{"compound": "Al8FeLa2", "space_group": "P4/mmm, tetragonal", "method": "PW91", "density of states N(E) averaged over approximately E_F ± 0.4 eV [states/eV per atom]": 0.469}
{"compound": "Ir3TaLi4O8", "space_group": "R-3m, rhombohedral", "system": "lattice fixed to that of Li4TaCo3O8", "method": "LAK", "remark": "doubtful", "density of states N(E) averaged over approximately E_F ± 0.4 eV [states/eV per atom]": 0.496}
{"compound": "NiCo2VSi2", "space_group": "Pmn2_1, orthorhombic", "system": "at 6 gigapascals", "method": "PBEsol", "density of states N(E) averaged over approximately E_F ± 0.4 eV [states/eV per atom]": 0.960}
{"compound": "Au4CuAgSn6", "space_group": "P3m1", "system": "+1.5% uniaxial strain along [0001], other dimensions held", "method": "PBEsol", "density of states N(E) averaged over approximately E_F ± 0.4 eV [states/eV per atom]": 0.348, "uniaxial stress (+ tensile, − compressive) [GPa]": 2.339}